Simulation summary

PBEsol gives a (11-20)-oriented rhombohedral C4 Hf2 Ta1 V1 surface in R-3m, #166 (6.3 Å thick layer) a density of states within about 0.2 eV of the Fermi energy of 0.377 states/eV per atom.
PBEsol gives a (110)-oriented tetragonal Ir1 Nb3 Pt2 surface in P4/mmm, #123 (6.0 Å thick layer) a density of states within about 0.2 eV of the Fermi energy of 0.965 states/eV per atom.
HSE06 predicts that a (110)-oriented tetragonal Cr1 Ru2 Zn1 surface in P4/mmm, #123 (6.1 Å thick layer) has a density of states within about 0.2 eV of the Fermi energy of 0.789 states/eV per atom.
HSE06 gives a (001)-oriented tetragonal Ir2 Rh1 surface in I41/amd, #141 (17.2 Å thick layer) a density of states within about 0.2 eV of the Fermi energy of 0.800 states/eV per atom.
r²SCAN+SOC predicts that a (110)-oriented orthorhombic C3 Si2 Ta1 surface in Cmc21, #36 (9.8 Å thick layer) has a density of states within about 0.2 eV of the Fermi energy of 0.355 states/eV per atom.
HSE06 gives a (11-20)-oriented rhombohedral Mg2 Pt1 Sr1 surface in R3m, #160 (11.5 Å thick layer) (remark: doubtful) a density of states within about 0.2 eV of the Fermi energy of 0.395 states/eV per atom.
PBEsol gives tetragonal Cu1 Ru2 Sc3 in P4/mmm, #123 a density of states within about 0.2 eV of the Fermi energy of 0.592 states/eV per atom, a Voigt–Reuss–Hill shear modulus of 55.62 GPa, a Hill Young's modulus E_H of 146.1 GPa, an elastic modulus C11 of 235.4 GPa, an elastic modulus C12 of 83.41 GPa and an elastic modulus C13 of 90.56 GPa.
LDA predicts that a two-dimensional crystal of triclinic Hf1 S3 Te3 Zr2 in P1, #1 (thickness of 3 layers) has a density of states within about 0.2 eV of the Fermi energy of 0.154 states/eV per atom.